{"formula": "Li2CaS2O8", "sg": "C2/c", "xc": "r2SCAN", "net spin moment [μB/atom]": 0.00}
{"formula": "sodium lithium oxide NaLiO", "sg": "P6_3/mmc", "xc": "r2SCAN", "decomposition energy (negative if stable) [meV per atom]": 63}
{"formula": "lanthanum cobalt gallium oxide La2CoGaO6", "sg": "R-3", "case": "temperature: 300", "xc": "Boltzmann equation in PBEsol", "mean phonon contribution to the thermal conductivity κph (300 K, PBEsol) [W m⁻¹ K⁻¹]": 2.06}
{"formula": "hafnium rhenium phosphide HfReP", "sg": "P-62m", "xc": "PBEsol", "net spin moment [μB/atom]": 0.00}